{"compound": "ZnInGaO4 (zinc indium gallium oxide)", "space_group": "No. 160", "system": "Ga-site Ta, ordered approximant, net defect charge +2 e, 1×10²⁶ defects/m³, e-ph scattering omitted", "method": "PBEsol (partly with r2SCAN force constants) + T-matrix and Boltzmann transport", "remark": "the same calculation in r2SCAN missed its lab check on dopants that give free carriers; the real, disordered material conducts heat much less well", "mode-averaged phonon scattering rate at 4 THz due solely to defect-induced mass disorder [ns⁻¹]": 37}